With hybrid DFT (HSE06), we obtain for PdSbO4 (I41md) a computed bandgap Eg for a single spin orientation of 2.42 eV.